Calculated properties

F8NiPd2(100) surface (No. 12) (d_slab = 13.4 Å) was studied in DFT-r2SCAN (remark: not the ground state), where its mean distance to the nearest neighbour equals 1.928 Å, its distance between the film's outermost nuclei equals 11.29 Å and its shortest distance between two atoms equals 1.730 Å.
Within DFT-PBEsol, a (101) slab of AgPt4 (approximately 10 Å thick, {531} in cubic notation, with rhodium replacing the outermost platinum) is found to have a mean distance to the nearest neighbour of 2.631 Å, a height between the outermost atoms of 8.720 Å and a distance from a replaced site to the nearest atom of the rest of the film of 2.565 Å.
InMnTi2(110) surface (No. 123) (d_slab = 4.3 Å) was studied in DFT-r2SCAN, where its mean distance to the nearest neighbour equals 2.497 Å, its distance between the film's outermost nuclei equals 2.472 Å and its shortest distance between two atoms equals 2.336 Å.
Au2In2Ni3(0001) surface (No. 166) (d_slab = 20.0 Å) was studied in DFT-r2SCAN, where its mean distance to the nearest neighbour equals 2.558 Å, its distance between the film's outermost nuclei equals 18.50 Å and its shortest distance between two atoms equals 2.530 Å.
Within DFT-r2SCAN, GaRu3Sc4(10-10) surface (No. 166) (d_slab = 6.5 Å) is found to have a mean distance to the nearest neighbour of 2.632 Å, a distance between the film's outermost nuclei of 5.348 Å and a shortest distance between two atoms of 2.379 Å.
IrO4Rb4(010) surface (No. 12) (d_slab = 6.5 Å) was studied in DFT-HSE06, where its mean distance to the nearest neighbour equals 2.240 Å, its distance between the film's outermost nuclei equals 5.144 Å and its shortest distance between two atoms equals 1.906 Å.
Within DFT-PBEsol, Fe5Si(010) surface (No. 65) (d_slab = 5.9 Å) is found to have a mean distance to the nearest neighbour of 2.365 Å, a distance between the film's outermost nuclei of 3.850 Å and a shortest distance between two atoms of 2.352 Å.
Within DFT-r2SCAN, the (101) surface of ZrV2Ga4 (I4/mmm) (12.0 Å film) is found to have a mean distance to the nearest neighbour of 2.546 Å, a distance between the film's outermost nuclei of 10.55 Å and a shortest distance between two atoms of 2.412 Å.
NbPd7(100) surface (No. 139) (d_slab = 5.9 Å) was studied in DFT-r2SCAN, where its mean distance to the nearest neighbour equals 2.695 Å, its distance between the film's outermost nuclei equals 4.021 Å and its shortest distance between two atoms equals 2.628 Å.
Within DFT-HSE06, the (11-20) surface of NaLi4NBr2 (R-3m) (3.8 Å film) is found to have a mean distance to the nearest neighbour of 2.166 Å, a distance between the film's outermost nuclei of 2.338 Å and a shortest distance between two atoms of 1.867 Å.
Within DFT-r2SCAN, CrW2(001) surface (No. 63) (d_slab = 4.3 Å) is found to have a mean distance to the nearest neighbour of 2.501 Å, a distance between the film's outermost nuclei of 2.085 Å and a shortest distance between two atoms of 2.461 Å.
The (11-20) surface of IrB3 (P-6m2) (8.7 Å film) was studied in DFT-r2SCAN, where its mean distance to the nearest neighbour equals 1.799 Å, its distance between the film's outermost nuclei equals 7.387 Å and its shortest distance between two atoms equals 1.579 Å.
Within DFT-r2SCAN, the (100) surface of IrCu (C2/m) (4.3 Å film) is found to have a mean distance to the nearest neighbour of 2.569 Å, a distance between the film's outermost nuclei of 2.264 Å and a shortest distance between two atoms of 2.522 Å.
O4SrTe(001) surface (No. 15) (d_slab = 4.1 Å) was studied in DFT-PBEsol, where its mean distance to the nearest neighbour equals 1.985 Å, its distance between the film's outermost nuclei equals 2.526 Å and its shortest distance between two atoms equals 1.870 Å.
A (001) slab of Ni3P (≈10 Å thick, Ni → Pt substitution at the outermost Ni sites) was studied in DFT-PBEsol, where its mean distance to the nearest neighbour equals 2.223 Å, its height between the outermost atoms equals 9.105 Å and its distance from a replaced site to the nearest atom of the rest of the film equals 2.300 Å.
Within DFT-r2SCAN, AsSr2(100) surface (No. 139) (d_slab = 9.5 Å) is found to have a mean distance to the nearest neighbour of 3.162 Å, a distance between the film's outermost nuclei of 9.427 Å and a shortest distance between two atoms of 2.981 Å.
The (100) surface of La2Ir2Cu (Immm) (4.3 Å film) was studied in DFT-r2SCAN, where its mean distance to the nearest neighbour equals 2.583 Å, its distance between the film's outermost nuclei equals 2.971 Å and its shortest distance between two atoms equals 2.419 Å.
The (10-10) surface of RbLi2SbBr6 (R-3) (7.9 Å film) was studied in DFT-PBEsol, where its mean distance to the nearest neighbour equals 2.589 Å, its distance between the film's outermost nuclei equals 8.727 Å and its shortest distance between two atoms equals 2.369 Å.
Within DFT-r2SCAN, the (010) surface of IrNi5 (Amm2) (6.4 Å film) is found to have a mean distance to the nearest neighbour of 2.400 Å, a distance between the film's outermost nuclei of 5.075 Å and a shortest distance between two atoms of 2.362 Å.
Heusler GaPd2Sc(110) surface (d_slab = 20.0 Å) was studied in DFT-r2SCAN, where its mean distance to the nearest neighbour equals 2.704 Å, its distance between the film's outermost nuclei equals 18.00 Å and its shortest distance between two atoms equals 2.619 Å.
Within DFT-HSE06, ordered Mg0.4Zn0.6S0.4Te0.6(11-20) surface (No. 160) (d_slab = 4.2 Å) is found to have a mean distance to the nearest neighbour of 2.420 Å, a distance between the film's outermost nuclei of 3.138 Å and a shortest distance between two atoms of 2.256 Å.
PdV5(100) surface (No. 12) (d_slab = 4.4 Å) was studied in DFT-r2SCAN (remark: doubtful), where its mean distance to the nearest neighbour equals 2.537 Å, its distance between the film's outermost nuclei equals 2.970 Å and its shortest distance between two atoms equals 2.508 Å.
ErKTe2(11-20) surface (No. 166) (d_slab = 4.4 Å) was studied in DFT-PBEsol, where its mean distance to the nearest neighbour equals 3.069 Å, its distance between the film's outermost nuclei equals 2.639 Å and its shortest distance between two atoms equals 2.924 Å.
Within DFT-r2SCAN, the (10-10) surface of NiAl6 (R-3) (10.5 Å film) is found to have a mean distance to the nearest neighbour of 2.523 Å, a distance between the film's outermost nuclei of 9.772 Å and a shortest distance between two atoms of 2.342 Å.